First-principles data

| formula | symmetry | case | functional | remark | result |
|---|---|---|---|---|---|
| BiHfMg₂O₆ | No. 146 | (0001) plane strained biaxially by +2.4%, remaining dimensions unchanged | PET-MAD-S 1.6 (machine-learned potential) | - | energy relative to the unstrained structure 15.20 meV/atom; average in-plane stress (tensile positive) 8.194 GPa |
| Nb4O5 | P42/nmc | +2.4% biaxial strain in the (100) plane | PET-MAD-S 1.6 (machine-learned potential) | - | energy relative to the unstrained structure 16.13 meV/atom; average in-plane stress (tensile positive) 8.886 GPa |
| paramontroseite VO₂ | - | +2% [001] uniaxial strain | PET-OMat-S (machine-learned potential) | doubtful: it relaxed to a cell whose proportions differ from the given one's by over 8% | energy relative to the unstrained structure 1.088 meV/atom; uniaxial stress (tension positive) 1.423 GPa |
| Hf2Ni2Au | P4/mbm | -2% biaxial strain in the (100) plane | PET-OMat-S (machine-learned potential) | - | energy relative to the unstrained structure 9.654 meV/atom; average in-plane stress (tensile positive) -4.812 GPa |
| AlInPSb | No. 11 | -2% biaxial strain parallel to (001) | DFT (r2SCAN) | doubtful | energy relative to the unstrained structure 6.500 meV/atom |
| Rh4CuAl5 | P4/mmm | -2.4% biaxial strain in the (001) plane | DFT (r2SCAN) | - | energy relative to the unstrained structure 16.87 meV/atom; average in-plane stress (tensile positive) -8.486 GPa |
| InGa6Sb5As2 | R3m | +1.5% biaxial strain in the (0001) plane | SevenNet-0 (machine-learned potential) | - | energy relative to the unstrained structure 2.992 meV/atom; average in-plane stress (tensile positive) 1.064 GPa |
| Ru₅ZrSi₄ | No. 123 | shear strain of +1.12% between the [001] and [100] directions | CHGNet 0.3.0 (machine-learned potential) | - | energy relative to the unstrained structure 0.098 meV/atom; σ_shear 0.220 GPa |
| PoSe₂ | No. 166 | +3% [11̄00] uniaxial strain | DFT (LDA) | - | energy relative to the unstrained structure 3.823 meV/atom; uniaxial stress (tension positive) 1.503 GPa |
| In5CN4 | I4/m | +0.75% biaxial strain in the (110) plane | CHGNet 0.3.0 (machine-learned potential) | - | energy relative to the unstrained structure 0.660 meV/atom; average in-plane stress (tensile positive) 0.893 GPa |
| A15 SnNb₃ | No. 223 | +1% biaxial strain parallel to (001) | MACE-MPA-0 (machine-learned potential) | - | energy relative to the unstrained structure 2.972 meV/atom; average in-plane stress (tensile positive) 2.517 GPa |
| ZrSe₃ | - | two-dimensional crystal, biaxial in-plane strain ε = +4.8% | DFT-PBEsol | - | energy relative to the unstrained structure 36.83 meV/atom; avg. in-plane σ_2D (tension > 0) 4.453 N/m |
| Y2In4O9 | Cm | -1% biaxial strain in the (001) plane | DFT-PBEsol | - | energy relative to the unstrained structure 2.520 meV/atom; average in-plane stress (tensile positive) -2.947 GPa |
| Ga3Al2N4Sb | Cm | +2% biaxial strain in the (001) plane | DFT-PBEsol | doubtful | energy relative to the unstrained structure 6.582 meV/atom |
| CuTl₂Cl₂Br₂ | No. 139 | -1% biaxial strain parallel to (110) | MACE-MPA-0 (machine-learned potential) | - | energy relative to the unstrained structure 0.578 meV/atom; average in-plane stress (tensile positive) -0.324 GPa |
| C₁₀F₈ | No. 14 | +2.4% [010] uniaxial strain, lateral dimensions fixed | r2SCAN+D3(BJ) | - | energy relative to the unstrained structure 0.343 meV/atom; uniaxial stress (tension positive) 0.372 GPa |
| SnMgP₂O₈ | No. 12 | +1% biaxial strain parallel to (010) | DFT (r2SCAN) | - | energy relative to the unstrained structure 0.707 meV/atom; average in-plane stress (tensile positive) 1.462 GPa |
| dreyerite (VBiO₄) | - | +0.75% [001] uniaxial strain | PET-OMAD-S+D3(BJ) (machine-learned potential) | - | energy relative to the unstrained structure 0.550 meV/atom; uniaxial stress (tension positive) 1.637 GPa |
| Nb₅Te₄ | No. 87 | +3% [001] uniaxial strain | PET-OMat-S (machine-learned potential) | - | energy relative to the unstrained structure 2.556 meV/atom; uniaxial stress (tension positive) 1.187 GPa |
| RbTe | Pbam | +2.4% uniaxial strain along [100], other dimensions held | MACE-MPA-0 (machine-learned potential) | - | energy relative to the unstrained structure 1.066 meV/atom; uniaxial stress (tension positive) 0.326 GPa |
| ordered Hf₀.₅Ti₀.₅Au | No. 12 | +1.2% [100] uniaxial strain | PET-OMat-S (machine-learned potential) | - | energy relative to the unstrained structure 0.989 meV/atom; uniaxial stress (tension positive) 1.472 GPa |
| Si2C3 | C2/m | +2% uniaxial strain along [100] | PET-MAD-S 1.6+D3(BJ) (machine-learned potential) | - | energy relative to the unstrained structure 4.822 meV/atom; uniaxial stress (tension positive) 7.521 GPa |
| ordered MoS₀.₅Se₁.₅ | No. 156 | +3% biaxial strain parallel to (0001) | r2SCAN+D3(BJ) | - | energy relative to the unstrained structure 24.72 meV/atom; average in-plane stress (tensile positive) 6.536 GPa |
| InPd₃Ag₃Sb | No. 44 | -2.4% biaxial strain parallel to (010) | PET-OMat-S (machine-learned potential) | - | energy relative to the unstrained structure 11.23 meV/atom; average in-plane stress (tensile positive) -4.415 GPa |